{"compound": "MoS2", "system": "sheet, +2.4% biaxial strain in its plane", "method": "GLLB-SC", "calculated lowest direct bandgap [eV]": 2.007}
{"compound": "zinc-blende cadmium selenide", "system": "+1.5% strain applied along the [001] axis", "method": "vdW-DF-C09", "calculated lowest direct bandgap [eV]": 0.569, "experiment": "unstrained CdSe (sphalerite, F-43m): band gap = 1.7 eV (300 K, direct)"}
{"compound": "Sn2GeSiO8", "space_group": "P2", "method": "HSE06@PBE", "calculated lowest direct bandgap [eV]": 4.026}
{"compound": "zinc-blende InP", "space_group": "F-43m", "method": "LDA", "calculated lowest direct bandgap [eV]": 0.589, "experiment": "band gap = 1.35 eV (300 K)"}